Computed values

r2SCAN+rVV10 gives NaNdSe2 in R-3m (at 300 K) a cubic anharmonic force as a percentage of the harmonic force at classical thermal displacements of 22, a four-phonon scattering as a percentage of all scattering of heat-carrying phonons of 13 and an off-diagonal contribution to lattice thermal conductivity in percent of 3. r²SCAN predicts that Mg₇SiN₆ in Ibam (T = 600 K) has a κ_L of 4.3 W/(m·K), a lattice thermal conductivity without isotope scattering of 4.4 W/(m·K), a phonon thermal conductivity for a grain size of 100 nm of 3.6 W/(m·K), a phonon thermal diffusivity of 1.3 mm²/s, an isochoric heat capacity per unit volume of 3.33 MJ/(m³ K) and a heat-capacity-weighted anharmonic linewidth (% of frequency) of 4.2. r2SCAN+U predicts that CrAlBi₂O₆ in R3 has an rms displacement of Bi along c at 298 K of 0.068 Å, an rms vibrational amplitude of bismuth in a direction perpendicular to c at 298 K of 0.079 Å, an rms displacement of Al along c at 298 K of 0.065 Å, an rms vibrational amplitude of aluminum in a direction perpendicular to c at 298 K of 0.063 Å, an rms displacement of Cr along c at 298 K of 0.059 Å and an rms vibrational amplitude of chromium in a direction perpendicular to c at 298 K of 0.057 Å. r2SCAN+rVV10 predicts that InSbSe in Pm (T = 300 K) has an a-axis lattice thermal conductivity of 2.0 W/(m·K), a κ_ph ∥ b of 7.0 W/(m·K) and a lattice part of the thermal conductivity along c of 0.98 W/(m·K).